Calculated properties

Task: estimate the r²SCAN result for substitutional F at the O site in low-density amorphous InGaZnO₄ (ρ = 5.24 g/cm³) (total charge +1, fluoride configuration, first shell of F: 3 In at 2.17, 2.28 and 2.37 Å) (remark: a learned potential made the glass; it settled at another place or with other bonds).
Answer: highest harmonic wavenumber of the defect's atoms, with the host held 371 cm-1 and Bader charge of that F -0.82 e

Task: estimate the r²SCAN result for F on O's site in amorphous In-Ga-Zn oxide (In:Ga:Zn = 1:3:2) (charge +1, as a fluoride ion, with F bonded to Ga at 2.03 Å, Zn at 2.04 Å, Zn at 2.13 Å) (remark: a learned potential made the glass).
Answer: highest harmonic wavenumber of the defect's atoms, with the host held 382 cm-1 and Bader charge of that F -0.80 e